First-principles data

formula, space group, case, method, remark, result
Ta2NbN3, P63/mmc, -, PET-MAD-S 1.6 (machine-learned potential), -, lowest zone-centre optic mode frequency (negative when imaginary) 76.20 1/cm
ordered Mg0.25Cd0.75O, P-43m, -, r2SCAN, -, cell length a 4.938 Å; density ρ 5.870 g/cm^3; ⟨dNN⟩ 2.061 Å
BAl3P3As, Pmm2, -, r2SCAN, -, formation energy -0.4 eV per atom
AgNCO, Cmcm, -1% biaxial strain in the (100) plane, LDA, doubtful: it relaxed to a cell whose proportions differ from the given one's by over 8%, ΔE vs. the undeformed cell 0.413 meV per atom; average of the two in-plane principal stresses (tension taken as positive) -0.461 GPa
BaLaO2Cl, P4mm, -, BLYP, -, formation energy -3.3 eV per atom
Au3AlGa2O6, C2/m, -, LDA, -, formation energy -1.7 eV per atom
BaSi2, P6/mmm, -0.5% uniaxial strain along [11-20], r2SCAN, -, D(E) averaged from about 0.2 eV below to about 0.2 eV above EF 0.583 states/eV per atom; average vF 5.864 10⁵ m/s; ΔE vs. the undeformed cell 0.056 meV per atom; uniaxial normal stress (compression negative) -0.169 GPa
ScRhCuAu, Pmmm, on the lattice of ScRhPtAu, PBEsol, -, calculated band gap Eg 0.0 eV
WRuCo2, P4/mmm, -, HSE06, without LO-TO splitting, top zone-centre optical mode 301 1/cm
NaPbSb, P63mc, -, PET-MAD-S 1.6+D3(BJ) (machine-learned potential), -, G_Hill 15.38 GPa; Hill Young's modulus EH 38.37 GPa; C11 50.03 GPa; C12 17.29 GPa; C13 16.12 GPa; C33 33.57 GPa
ZnZrRh, P4/nmm, -, HSEsol, -, calculated band gap Eg 0.0 eV
LiIrTe2, P-3m1, +4.5% shear strain between [11-20] and [1-100], r2SCAN, -, ΔE vs. the undeformed cell 7.444 meV per atom; σ_shear 2.402 GPa